First-principles data

Crystal  Space group  Functional  Electronic DOS in a window of about ±0.4 eV centered on the Fermi energy [states/eV per atom]
orthorhombic Sc<sub>4</sub>SbTe<sub>3</sub>  No. 65  LDA  0.695